First-principles data

The band of the bend of CH bonded to three Si (2 modes per cell) at the reacting site after the step PH3(g) → PH2* + H* (at the two atoms of one dimer (bare Si and bare C)) on bare Si(001)-2×1 (slab model with a cell area of 2.4 nm²) was studied in PBEsol (remark: not checked against measurements; the product may have lower forms), where its out-of-plane IR intensity per cell equals 1.6 km/mol.
the reaction HCOOH* → CHOH* + O* on Mo(110) precovered with 1.7 C6H6 per nm² (1.75 nm² cell) was studied in rev-vdW-DF2 (remark: this method missed its lab check on clean surfaces' barriers; the barrier may be too high, as the path starts above the reactants' lowest state; the clean surface's cell may differ in width), where its change in transition-state energy from the clean surface, with both energies relative to the gas equals 0.09 eV.